{"formula": "tetragonal ordered Hg0.5Zn0.5Se", "sg": "I-42d", "xc": "N12-SX", "computed minimum direct energy gap [eV]": 0.919}
{"formula": "monoclinic Sn2Ge3SSe4", "sg": "Cm", "case": "Sb_Sn (next to 6 Se), 1 out of 6", "xc": "HSE06", "computed occupied-unoccupied gap [eV]": 0.000}
{"formula": "hexagonal CaYS2", "sg": "P6_3/mmc", "case": "Zr_Ca, 1 out of 8", "xc": "PBEsol", "substitution energy E_sub [eV]": 1.53}
{"formula": "cubic NbCo2", "sg": "Fd-3m", "case": "In_Nb, 1 out of 8", "xc": "PBEsol", "substitution energy E_sub [eV]": 0.57}